Within r2SCAN, the (20-1) surface plane of Ho5SiS5 [C2/m, no. 12] is found to have a surface energy γ of 0.71 J m-2.